First-principles data

## SiHOH* dissociation to OH* + SiH* on Mo$_{3}$Si(110)-Si
rev-vdW-DF2 results
stretched O-Si bond length in the TS geometry (bond breaking): 2.15 Å
imaginary frequency of the transition state (magnitude, rigid slab): 21 cm⁻¹
net atomic Bader charges summed over the adsorbate in the transition state: -0.67 e
ΔZPE‡ (forward): -0.02 eV

## reaction SiOC(CH3)(CHC(CH3)(O))* → acac* + Si* on Ru/Si-terminated CsCl-type RuSi(110), acac: acetylacetonate
rev-vdW-DF2 results
stretched O-Si bond length in the TS geometry (bond breaking): 2.32 Å
imaginary frequency of the transition state (magnitude, rigid slab): 41 cm⁻¹
net atomic Bader charges summed over the adsorbate in the transition state: -0.59 e
ΔZPE‡ (forward): -0.06 eV

## the reaction SiOC(CH3)(CHC(CH3)(O))* → acac* + Si* on Mo(111), acac: acetylacetonate
rev-vdW-DF2 results
remark: the barrier may be too low, as DFT didn't follow the whole path
stretched O-Si bond length in the TS geometry (bond breaking): 2.22 Å
imaginary frequency of the transition state (magnitude, rigid slab): 53 cm⁻¹
net atomic Bader charges summed over the adsorbate in the transition state: -1.32 e
ΔZPE‡ (forward): -0.03 eV

## the reaction SiClOH* → OH* + SiCl* on Mo/Si-terminated tetragonal MoSi2(110)
rev-vdW-DF2 results
stretched O-Si bond length in the TS geometry (bond breaking): 2.42 Å
imaginary frequency of the transition state (magnitude, rigid slab): 60 cm⁻¹
net atomic Bader charges summed over the adsorbate in the transition state: -0.77 e
ΔZPE‡ (forward): -0.02 eV

## on Ir(211), the step SiHOC(CH$_{3}$)(CHC(CH$_{3}$)(O))(a) → acac(a) + SiH(a), acac: acetylacetonate
rev-vdW-DF2 results
stretched O-Si bond length in the TS geometry (bond breaking): 2.16 Å
imaginary frequency of the transition state (magnitude, rigid slab): 196 cm⁻¹
net atomic Bader charges summed over the adsorbate in the transition state: 0.44 e
ΔZPE‡ (forward): -0.05 eV

## SiCl$_{2}$OCH(CH$_{3}$)$_{2}$(a) → CH$_{3}$CH(CH$_{3}$)O(a) + SiCl$_{2}$(a) on the Si-terminated (111) surface of TiSi$_{2}$ with the C54 structure
rev-vdW-DF2 results
stretched O-Si bond length in the TS geometry (bond breaking): 3.33 Å
imaginary frequency of the transition state (magnitude, rigid slab): 66 cm⁻¹
net atomic Bader charges summed over the adsorbate in the transition state: -1.06 e
ΔZPE‡ (forward): -0.03 eV

## the reaction SiIOCH3* → CH3O* + SiI* on Si-terminated NbSi2(10-12)
rev-vdW-DF2 results
remark: the barrier may be too low, as DFT didn't follow the whole path
stretched O-Si bond length in the TS geometry (bond breaking): 2.05 Å
imaginary frequency of the transition state (magnitude, rigid slab): 20 cm⁻¹
net atomic Bader charges summed over the adsorbate in the transition state: -0.72 e
ΔZPE‡ (forward): -0.03 eV

## *SiH$_{3}$OH → *SiH$_{3}$ + *OH on the Si-terminated (112) facet of tetragonal-phase WSi$_{2}$
rev-vdW-DF2 results
stretched O-Si bond length in the TS geometry (bond breaking): 1.89 Å
imaginary frequency of the transition state (magnitude, rigid slab): 112 cm⁻¹
net atomic Bader charges summed over the adsorbate in the transition state: -0.34 e
ΔZPE‡ (forward): -0.02 eV

## the reaction SiH2OC(CH3)(CHC(CH3)(O))* → acac* + SiH2* on Ru(10-11), acac: acetylacetonate
rev-vdW-DF2 results
remark: the barrier may be too low, as DFT didn't follow the whole path; a reactant or product has no intact minimum
stretched O-Si bond length in the TS geometry (bond breaking): 2.28 Å
imaginary frequency of the transition state (magnitude, rigid slab): 31 cm⁻¹
net atomic Bader charges summed over the adsorbate in the transition state: -0.64 e

## reaction SiCl2OCH(CH2N(CH3)2)(CH3)* → dmap* + SiCl2* on Ni/Si-terminated NiSi(010) (axes b < a < c), dmap: 1-dimethylamino-2-propoxide
rev-vdW-DF2 results
stretched O-Si bond length in the TS geometry (bond breaking): 2.91 Å
imaginary frequency of the transition state (magnitude, rigid slab): 9 cm⁻¹
net atomic Bader charges summed over the adsorbate in the transition state: -0.72 e
ΔZPE‡ (forward): -0.05 eV

## reaction cyclo[C(CF3)CHC(CF3)OSiHO]* → SiHOC(CF3)(CHC(CF3)(O))* on Cu(111)
rev-vdW-DF2 results
stretched O-Si bond length in the TS geometry (bond breaking): 2.71 Å
imaginary frequency of the transition state (magnitude, rigid slab): 70 cm⁻¹
net atomic Bader charges summed over the adsorbate in the transition state: -0.64 e
ΔZPE‡ (forward): -0.06 eV

## the reaction SiO* → O* + Si* on Rh(111)
rev-vdW-DF2 results
stretched O-Si bond length in the TS geometry (bond breaking): 2.19 Å
imaginary frequency of the transition state (magnitude, rigid slab): 257 cm⁻¹
net atomic Bader charges summed over the adsorbate in the transition state: 0.01 e
ΔZPE‡ (forward): -0.03 eV

## the reaction SiOC(CH3)(CHC(CH3)(O))* → acac* + Si* on Si-terminated PtSi(011) (axes b < a < c), acac: acetylacetonate
rev-vdW-DF2 results
remark: the barrier may be too low, as DFT didn't follow the whole path; a much lower path may exist
stretched O-Si bond length in the TS geometry (bond breaking): 2.19 Å
imaginary frequency of the transition state (magnitude, rigid slab): 112 cm⁻¹
net atomic Bader charges summed over the adsorbate in the transition state: -0.52 e
ΔZPE‡ (forward): -0.08 eV

## the reaction SiCl2OC(CH3)(CHC(CH3)(O))* → acac* + SiCl2* on Si-terminated CoSi2(111), acac: acetylacetonate
rev-vdW-DF2 results
stretched O-Si bond length in the TS geometry (bond breaking): 2.36 Å
imaginary frequency of the transition state (magnitude, rigid slab): 120 cm⁻¹
net atomic Bader charges summed over the adsorbate in the transition state: -0.86 e
ΔZPE‡ (forward): -0.04 eV

## the reaction SiIOC(CH3)(CHC(CH3)(O))* → acac* + SiI* on Co/Si-terminated CoSi(100), acac: acetylacetonate
rev-vdW-DF2 results
remark: the saddle has no imaginary mode on a rigid slab; close to its periodic image, so may depend on the cell's size; the barrier may be too low, as DFT didn't follow the whole path
stretched O-Si bond length in the TS geometry (bond breaking): 2.39 Å
net atomic Bader charges summed over the adsorbate in the transition state: -1.03 e
ΔZPE‡ (forward): -0.03 eV